Computed values

formula & symmetry & theory & ρ [g cm⁻³] & energy relative to competing phases [meV/atom] & cohesive energy per atom [eV per atom] & DOS at the Fermi level [per eV per atom] \\
\hline
PdSnSe2 & Pmn21 & r2SCAN+rVV10 & 7.32 & 30 & 3.76 & 0.23 \\